## La-doped wurtzite AlN with La on 33.3% of cation sites, (0001) film at +2% biaxial strain, one quasi-random Al32La16N48 cell
r2SCAN+rVV10 results
ρ: 4.765 g/cm3
effective frequency of polar phonons polarised perpendicular to c: 388 cm^-1
effective polar phonon frequency along c: 365 cm^-1

## bare a-InGaZnO4 surface, N atom (bonded to 2 C and Hf, and to Ga of the surface) of intact adsorbed HfCp(NMe2)3, coverage 0.86 per nm²
r2SCAN+rVV10 results
remark: one small patch, and a learned potential made the glass
minimum bond distance r_min(N–C): 1.47 Å
longest N–C bond length: 1.48 Å
internuclear distance of the nitrogen-hafnium bond: 2.35 Å
nitrogen–gallium bond distance to the surface: 1.99 Å
height above the topmost non-hydrogen atom of the adsorbate-free surface: -0.1 Å